When the reaction BH3(g) + Cl* → BH2* + HCl(g) (exchange with a surface group; the two bonds swap partners) at a surface Ge atom on Cl-terminated Ge(001)-(2×1) (2.56 nm² surface cell) is calculated with r2SCAN+rVV10, the r(B-Ge), bond formed, in the product geometry is 2.11 Å.